Computed values

1. ordered Ba0.5Sr0.5NbO3 [No. 225], point defect V_O⁰, vs. pure elements, 30 atoms/cell: DFT (PBE) E_f 6.17 eV
2. Ti3TaSi4 [No. 47], point defect W_Ta, substitution level 1/4: vdW-DF-C09 density of states within about 0.4 eV of the Fermi energy 0.604 states/eV per atom
3. ordered Ge0.5Si0.5O2(010) surface [No. 7], t_film = 21.2 Å: DFT (PBEsol) VBM depth below vacuum 7.89 eV
4. W3Ti3Sb2 [No. 155], point defect Ti_Sb⁰, vs. pure elements, 32 atoms/cell: r2SCAN meta-GGA (remark: doubtful: it includes the strain energy of another functional's geometry) E_f 0.60 eV
5. HfSnO4 [Cmmm], neutral Sn-on-Hf antisite, 24-atom cell: DFT (PBEsol) calculated largest gap near E_F 2.163 eV, calculated HOMO-LUMO energy gap ΔE_HL 2.163 eV
6. Ga2AlLi3S6 [No. 5], nanosheet, layer number N = 1: r²SCAN+D3(BJ)-ATM formation enthalpy -1.06 eV/atom
7. TaWMo2Se8 [Pmm2], neutral Se vacancy (site 1 of 4), 24-atom cell, from the pure elements: rSCAN (remark: doubtful: it includes the strain energy of another functional's geometry) E_f 3.04 eV
8. parascandolaite (MgKF3), point defect Hg_K, substitution level 1/7: DFT (PBEsol) substitution energy E_sub 4.78 eV
9. FeOF [No. 31], point defect V_Fe⁰, 24-atom supercell: DFT (PBEsol) total spin magnetic moment of the cell 2 μ_B, maximum local spin moment 3.185 μ_B
10. ordered Sn0.0625Ge0.0625Si0.875 [No. 111]: DFT-LDA calculated largest gap near E_F 0.213 eV, calculated HOMO-LUMO energy gap ΔE_HL 0.213 eV
11. Ba3N [No. 193], point defect Y_Ba, substitution level 1/18: DFT (PBE) substitution energy E_sub -0.34 eV
12. LiNbO2 [P63/mmc], N substituting for O, 1 in 16: WC calculated largest gap near E_F 1.276 eV, calculated HOMO-LUMO energy gap ΔE_HL 0.000 eV
13. MoTiS4 [No. 187], point defect Sb_S (next to 3 Mo), substitution level 1/16: DFT-LDA density of states within about 0.4 eV of the Fermi energy 0.452 states/eV per atom
14. GeBi2Te4 [No. 160], nanosheet, layer number N = 1: rVV10 cleavage energy 0.47 J m⁻²
15. CrV [No. 221], point defect Pt_Cr, substitution level 1/16: RPBE density of states within about 0.4 eV of the Fermi energy 0.778 states/eV per atom
16. PtSn2S6 [No. 164], point defect N_S (site 1 of 3), substitution level 1/24: PBE+D3(BJ) (remark: doubtful) total spin magnetic moment of the cell 0.996 μ_B
17. TaScO4(010) surface [No. 15], t_film = 16.2 Å: DFT (PBE) electron affinity χ 3.03 eV
18. ordered Sn0.5Ge0.5O2 [No. 65]: DFT (PBE) atomic volume 11.2 Å3/atom
19. MgZn2Te3 [P3m1], Se substituting for Te (next to 4 Zn), 1 in 12: DFT (PBE) (remark: doubtful: it includes the strain energy of another functional's geometry) substitution energy E_sub -0.28 eV
20. V2BiLuO8 [No. 82]: r2SCAN meta-GGA (remark: doubtful) CBM effective mass 2.55 m_e
21. CrMo3N4(11-20) surface [No. 187], t_film = 7.0 Å: DFT (PBE) (remark: doubtful) surface energy 2.21 J m⁻²
22. MoW2NbS8 [No. 156], point defect V_S⁰ (site 3 of 8), 36-atom supercell: PBE+rVV10L (remark: doubtful) density of states within about 0.4 eV of the Fermi energy 0.214 states/eV per atom
23. SnGeSeS, sheet: rev-vdW-DF2 electron affinity χ 4.23 eV
24. ordered In0.5Ga1.5O3 [No. 146], point defect F_i⁰, vs. pure elements, 40 atoms/cell: SevenNet-l3i5 (machine-learned potential) E_f 1.05 eV
25. Fe5Co4Ni [P4/mmm], (110) surface, 5.9 Å film: r2SCAN meta-GGA (remark: doubtful: it includes the strain energy of another functional's geometry) surface energy 2.44 J m⁻²
26. CuLa2O4 [No. 69]: WC calculated E_g 0.00 eV
27. ordered In0.5Ga0.5P0.5As0.5(100) surface [No. 31], t_film = 8.3 Å: PW91 VBM depth below vacuum 5.21 eV
28. Li4NH(001) surface [No. 88], t_film = 12.3 Å: HSE06@PBE calculated E_g 1.94 eV
29. ordered Sb2S0.5SeTe1.5, nanosheet: PBE+D3(BJ) (remark: doubtful) VBM depth below vacuum 4.86 eV
30. Bi2MnTe4 [No. 166], point defect V_Mn⁰, 28-atom simulation cell, +3% equibiaxial strain parallel to (0001): DFT-LDA total spin magnetic moment of the cell 13.07 μ_B, maximum local spin moment 4.433 μ_B
31. MgGe2O5 [Cmcm]: rigid-ion Morse (force field) arithmetic mean of the Voigt and Reuss shear moduli 87.59 GPa, VRH-averaged elastic modulus E 226.4 GPa, Poisson's ratio (Voigt–Reuss–Hill average) 0.292, longitudinal acoustic velocity (polycrystalline average) 7.874 km s⁻¹, S-wave velocity of the polycrystalline material 4.266 km s⁻¹, elastic-constant Debye temperature T_D 641.9 K
32. ordered SnSe1.5S0.5 [No. 166]: mBJ (remark: doubtful) direction-averaged hole mass m_h (harmonic mean) 0.885 m_e